DFT results

Crystal  Space group  Functional  Density of electronic states g(E) within roughly 0.2 eV on either side of the Fermi level [states/eV per atom]  ⟨v_F⟩ [10⁵ m/s]  Polycrystalline shear modulus in the Voigt-Reuss-Hill approximation [GPa]  Isotropic Young's modulus in the Voigt–Reuss–Hill (VRH) scheme [GPa]  Second-order elastic constant C11 [GPa]  Second-order elastic constant C12 [GPa]
hexagonal TaGeSe2  P-6m2, No. 187  DFT (PBEsol)  0.433  4.337  29.33  77.59  142.1  38.87